First-principles data

Ba2ZrTiO6 [P4/mmm]
functional: r²SCAN
V/N: 13.9 Å3/atom

ordered AlP0.2As0.8 [R3m]
functional: rev-vdW-DF2
calculated VBM–CBM gap: 1.41 eV

orthorhombic BaCl2 [Pnma], (010) surface, 4.7 Å film
functional: PBE0@PBE
calculated VBM–CBM gap: 7.93 eV

WGeSi [Fmm2], (010) surface, 14.0 Å film
functional: r²SCAN
workfunction: 4.39 eV

PbSi2Ge2C5 [R3m]
functional: GFN1-xTB (tight binding)
hole eff. mass (directional harmonic avg.): 1.044 m0
ΔH_mix relative to PbSi4C5 (R3m) and PbGe4C5 (R3m): -39.61 meV atom⁻¹

Ca3CdF8 [Pm-3m]
functional: PBE
static ε_r: 9.1

MoCrSi2(001) surface [P21], t_film = 14.1 Å
functional: RPBE
remark: doubtful: it includes the strain energy of another functional's geometry
surface energy per unit area: 2.15 J/m²

CrNb2CN2 [Immm], (001) surface, 18.4 Å film
functional: PBEsol
near-Fermi-level density of states (DOS, window half-width ≈ 0.2 eV): 0.481 states/eV per atom
spin polarization around the Fermi energy: 8.00 %
largest atomic spin magnetic moment: 1.862 μ_B

bismuth oxyselenide(101) surface [I4/mmm], t_film = 7.5 Å
functional: PBE
E_vac − E_CBM: 3.04 eV

TaMoC2 [P-6m2], neutral missing Mo atom (VMo), 36 atoms per supercell
functional: PBE
near-Fermi-level density of states (DOS, window half-width ≈ 0.4 eV): 0.462 states/eV per atom

PbCd2Zn3Se6 [Cm]
functional: PBE
average bond length from Cd to its 4 closest atoms: 2.690 Å

Sr, (10-10) film, about 11 Å thick, with Mg for the outermost Sr
functional: HSE06
remark: doubtful: this k-mesh is coarse for a metal
workfunction: 2.82 eV

Ca2Pb3Sn3 [P-4m2]
functional: PBE
near-Fermi-level density of states (DOS, window half-width ≈ 0.4 eV): 0.459 states/eV per atom

InAl5As6 [P1], neutral interstitial Li atom (Li_i), 24-atom supercell, referenced to the pure elements
functional: PBE+D3
remark: doubtful: it includes the strain energy of another functional's geometry
formation energy: 0.39 eV

BaSrZrTiO6 [I-4], (100) surface, 11.4 Å film
functional: PBEsol
E_vac − E_CBM: 3.19 eV

rhombohedral BiAlO3(11-20) surface, t_film = 5.4 Å
functional: HSE06@PBE
calculated minimum direct energy gap: 3.714 eV

CaCdZn2O4 [Amm2]
functional: PBEsol
hole eff. mass (directional harmonic avg.): 0.587 m0
Voigt–Reuss–Hill shear modulus: 18.07 GPa
Young's modulus E in the Hill approximation: 51.23 GPa
ω_max(Γ) of the simulation cell: 564.5 cm⁻¹
ΔH_mix relative to CdZnO2 (Cmmm) and CaZnO2 (Cmmm): -2.140 meV atom⁻¹
polycrystalline Poisson's ratio ν (Hill average): 0.418

Nb4S5Se3 [P3m1], Cl substituting for S (site 4 of 5), 20% Cl
functional: LDA
remark: doubtful: the average over energy may be far from the value at the Fermi level itself, and can even change the other way
near-Fermi-level density of states (DOS, window half-width ≈ 0.4 eV): 0.546 states/eV per atom

In3Al3Se4Te2, 2D form
functional: PBE+SOC
remark: doubtful
E_vac − E_VBM: 5.10 eV

ordered ZrS1.5Se0.5 [P3m1], neutral missing Se atom (VSe), 24 atoms per supercell
functional: LDA
remark: doubtful: the moment doesn't fit the electron count, so bands are partly filled on this k-mesh
total spin moment per cell: 0.661 μ_B
largest atomic spin magnetic moment: 0.059 μ_B

OsRu3GeSn3 [P1]
functional: PBEsol
calculated VBM–CBM gap: 0.00 eV

RhAl3 [Pm-3m], neutral missing Rh atom (VRh), 32 atoms per supercell
functional: PBEsol
near-Fermi-level density of states (DOS, window half-width ≈ 0.4 eV): 0.332 states/eV per atom

AlBN2 [R3m], neutral missing N atom (VN) (next to 1 B), 28 atoms per supercell
functional: r²SCAN
calculated width of the largest electronic gap close to E_F: 1.959 eV
calculated electronic gap between occupied and empty levels: 1.033 eV

BaH2 [Pnma], (010) surface, 6.2 Å film
functional: r²SCAN
E_vac − E_VBM: 3.91 eV

Sr3Zn6Sb2As4 [C2/m]
functional: PW91
ΔH_mix relative to SrZn2Sb2 (P-3m1) and SrZn2As2 (P-3m1): 10.79 meV atom⁻¹

ordered Mg0.25Zn0.75S0.5Se0.5 [P3m1], In at the Zn position (InZn) (next to 4 Se), site fraction 1/12
functional: WC
remark: doubtful: it includes the strain energy of another functional's geometry
energy of substitution: 1.39 eV

TiGeO4(100) surface [Imm2], t_film = 3.7 Å
functional: PBEsol
E_vac − E_CBM: 4.33 eV

ordered Hf0.5Zr0.5O2(100) surface [P21], t_film = 10.2 Å
functional: PBE
E_vac − E_CBM: 3.72 eV

In4Ga2P3Sb3 [Pmm2], Si at the Sb position (SiSb) (site 1 of 3), site fraction 1/6
functional: PBEsol
remark: doubtful
total spin moment per cell: 0.102 μ_B
largest atomic spin magnetic moment: 0.019 μ_B

InAl2P3(11-20) surface [P3m1], t_film = 4.0 Å
functional: HSE06@PBE
E_vac − E_CBM: 3.43 eV

FeGe2 [I4/mcm], (101) surface, 5.6 Å film
functional: PBE
remark: not the ground state
near-Fermi-level density of states (DOS, window half-width ≈ 0.2 eV): 0.666 states/eV per atom
spin polarization around the Fermi energy: -29.45 %
largest atomic spin magnetic moment: 1.759 μ_B

SrZnNF [P4/nmm]
functional: PBEsol
V/N: 13.9 Å3/atom